formula; space group; theory; result
YCoAl4; Pmma; r²SCAN; "partial DOS of Y 4d states at EF per eV and Y atom 0.56; partial DOS of Co 3d states at EF per eV and Co atom 0.53; partial DOS of Al 3p states at EF per eV and Al atom 0.11"
Ti4MgSe8; C2/m; r²SCAN; "partial DOS of Ti 3d states at EF per eV and Ti atom 1.39; partial DOS of Se 4p states at EF per eV and Se atom 0.093"
Ga4Nb2Zr; I4/mmm; r²SCAN; "partial DOS of Zr 4d states at EF per eV and Zr atom 0.39; partial DOS of Nb 4d states at EF per eV and Nb atom 0.37; partial DOS of Ga 4s states at EF per eV and Ga atom 0.014; partial DOS of Ga 4p states at EF per eV and Ga atom 0.052"
Ba2FeO4; I4/mmm; r2SCAN+U; "partial DOS of Ba 5d states at EF per eV and Ba atom 0.007; partial DOS of Fe 3d states at EF per eV and Fe atom 0.12; partial DOS of O 2p states at EF per eV and O atom 0.11"